Simulation summary

HSE06 on r2SCAN geometries gives an O atom (bonded to 1 In, 2 Ga and 1 Zn; 2.73 Å from the defect) at an O vacancy (charge 0; the missing O was bonded to 2 In, 1 Ga and 1 Zn; nearest metals Zn at 1.8 Å, In at 1.9 Å, In at 2.7 Å, Ga at 3.3 Å and Ga at 3.5 Å) in a-InGaZnO4 (cooling rate 270 K/ps) (remark: such values missed their lab check; a learned potential made the glass; includes a lasting rearrangement of the glass) a C_Q (e²qQ/h) of ¹⁷O of 2.71 MHz.

HSE06 on r2SCAN geometries predicts that an O atom (bonded to 3 Ga at 1.84 to 1.91 Å) (the lower in coupling of 2 such) in Ga2O3 in the amorphous state (undefected host, quenched structure no. 1) (remark: such values missed their lab check; a learned potential made the glass) has a C_Q (e²qQ/h) of ¹⁷O of 4.78 MHz.

r2SCAN with semicore states predicts that an O atom (bonded to 1 In and 3 Zn at 1.92 to 2.20 Å) (the lower in coupling of 2 such) in amorphous In-Zn oxide (In:Zn = 1:3) (defect-free, quenched sample 3) (remark: such values missed their lab check; a learned potential made the glass) has a C_Q (e²qQ/h) of ¹⁷O of 2.04 MHz.

DFT-r2SCAN gives an O atom (bonded to 3 In and 1 Zn; 2.26 Å from the defect) at an O vacancy holding one H (charge -1; as H on metal; the missing O was bonded to 3 In and 1 Ga; nearest metals Ga at 1.6 Å, In at 2.2 Å, In at 2.4 Å, In at 2.5 Å and Ga at 3.4 Å) in a-In–Ga–Zn–O with cation ratio In:Ga:Zn = 2:1:2 (remark: such values missed their lab check; a learned potential made the glass; it may ionize in a larger cell; metals trap two of the electrons, and in HSE06 such forms are almost never as stable as charge +1; includes a lasting rearrangement of the glass) a C_Q (e²qQ/h) of ¹⁷O of 3.11 MHz and an EFG asymmetry parameter η of 0.22.

DFT-r2SCAN predicts that an O atom (bonded to 2 In and 1 Ga at 1.90 to 2.17 Å) in amorphous In-Ga oxide (In:Ga = 2:1) (defect-free, quenched sample 2) (remark: such values missed their lab check; a learned potential made the glass) has a C_Q (e²qQ/h) of ¹⁷O of 2.22 MHz and an EFG asymmetry parameter η of 0.69.

HSE06 on r2SCAN geometries gives an O atom (bonded to 1 Ga and 2 Zn at 1.84 to 2.02 Å) in a-In–Ga–Zn–O with cation ratio In:Ga:Zn = 3:1:2 (undefected host, quenched structure no. 3) (remark: such values missed their lab check; a learned potential made the glass) a C_Q (e²qQ/h) of ¹⁷O of -4.57 MHz.

DFT-r2SCAN gives an O atom (bonded to 1 In, 1 Ga and 1 Zn; to 1 In and 3 Zn without the defect; 2.09 Å from the defect) at an O vacancy (charge +2; the missing O was bonded to 1 Ga and 3 Zn; nearest metals Zn at 1.8 Å, Zn at 2.3 Å, Zn at 2.3 Å, Ga at 2.3 Å and Ga at 3.2 Å) in a-In–Ga–Zn–O with cation ratio In:Ga:Zn = 1:1:4 (remark: such values missed their lab check; a learned potential made the glass; includes a lasting rearrangement of the glass) a C_Q (e²qQ/h) of ¹⁷O of 3.51 MHz and an EFG asymmetry parameter η of 0.53.

DFT-r2SCAN predicts that an O atom (bonded to 1 In and 3 Zn at 1.93 to 2.11 Å) in a-In–Ga–Zn–O with cation ratio In:Ga:Zn = 1:1:2 (undefected host, quenched structure no. 2) (remark: such values missed their lab check; a learned potential made the glass) has a C_Q (e²qQ/h) of ¹⁷O of 2.34 MHz and an EFG asymmetry parameter η of 0.54.

LAK on r2SCAN geometries gives an O atom (bonded to 2 In and 1 Zn; to 3 In and 1 Zn without the defect; 3.14 Å from the defect) at an O vacancy (charge 0; the missing O was bonded to 3 In and 1 Zn; nearest metals Zn at 1.8 Å, In at 1.9 Å, In at 2.1 Å, In at 2.2 Å and In at 3.6 Å) in a-In–Ga–Zn–O with cation ratio In:Ga:Zn = 2:1:1 (remark: such values missed their lab check; a learned potential made the glass; includes a lasting rearrangement of the glass) a C_Q (e²qQ/h) of ¹⁷O of 4.26 MHz.

HSE06 on r2SCAN geometries gives an O atom (bonded to 1 In, 1 Ga and 2 Zn; to 1 In, 1 Ga and 1 Zn without the defect; 2.77 Å from the defect) at interstitial H (charge -1; as a hydroxyl; nearest metals Zn at 2.3 Å, Ga at 2.5 Å, In at 2.7 Å, In at 2.7 Å and In at 2.7 Å) in a-In–Ga–Zn–O with cation ratio In:Ga:Zn = 3:2:1 (remark: such values missed their lab check; a learned potential made the glass; it may ionize in a larger cell; metals trap two of the electrons, and in HSE06 such forms are almost never as stable as charge +1; includes a lasting rearrangement of the glass) a C_Q (e²qQ/h) of ¹⁷O of 3.04 MHz.